Within LDA, AgP3O8 [C2/m] (remark: doubtful: it relaxed to a cell whose proportions differ from the given one's by over 8%) is found to have a hole effective mass mh* harmonically averaged over directions of 3.791 m₀.
Within GGA-PBEsol, Ca2Ag7AuP4 [Pm] (ε_biax = +2.4% in the (001) plane, all other strains zero) is found to have an average DOS within approximately ±0.4 eV of the Fermi level of 0.178 states/eV per atom, an energy relative to the unstrained structure of 12.72 meV per atom and an average in-plane stress (tensile positive) of 4.548 GPa.
parawollastonite-type cadmium metasilicate (uniaxial strain ε = -1% along [010]) was studied in GGA-PBEsol, where its longest O bond length in the first coordination shell equals 1.667 angstrom and its average strain perpendicular to the loading direction equals 0.361 %.
K3MnCl5 [I4/mcm] was studied in GGA-PBEsol, where its compression modulus equals 15 GPa.
Within HSE06@PBE, CsPbBr3 [Amm2] is found to have a calculated Eg of 2.24 eV.
Within OFR2, TaOsAgO6 [P312] ((0001) in-plane biaxial strain of +1%) is found to have a total magnetic moment per atom of 0.22 Bohr magnetons per atom.
Ba2Ag2ZnO2Se2 [I4/mmm] was studied in r2SCAN+D3(BJ), where its formation energy per atom equals -1.61 eV atom⁻¹.
Rb2NaSmCl6 [Fm-3m] was studied in GGA-PBEsol, where its formation energy per atom equals -2.02 eV atom⁻¹.